Computed values

tetragonal Li3In intermetallic [#139], neutral Li vacancy (V_{Li}) (site 1 of 2), 32-atom supercell, Li-rich conditions | PET-MAD-S 1.6 (machine-learned potential) | formation energy 1.04 eV
HfTi2GeO8 [Cmm2], neutral O vacancy (site 1 of 4), 24-atom cell, from the pure elements | DFT-PBEsol | formation energy 3.97 eV
orthorhombic gallium aluminum antimonide (Ga5Al2Sb7) [#44], neutral Al vacancy (V_{Al}), supercell size: 28 atoms, reference: pure elements | DFT-r2SCAN (remark: doubtful) | formation energy 2.61 eV
Ni2SiO4 [Fd-3m], neutral Si-on-Ni antisite, 28-atom cell, from the pure elements | DFT-PBE (remark: doubtful) | formation energy -1.08 eV